Computed values

clean InP(110), neutral Mg atom on In's site, 1.47 nm² cell
functional: r2SCAN+rVV10
average distance from the magnesium atom in the uppermost atomic layer to the host atoms bonded to it: 2.49 Å
avg. Mg-host bond length (Mg in atomic layer 2): 2.55 Å
d_mean of the Mg–host bonds, Mg in the 3rd atomic layer: 2.52 Å
average Mg bond length to host neighbours, 4th atomic layer: 2.52 Å
mean distance from magnesium in the sixth atomic layer to its bonded host neighbours: 2.52 Å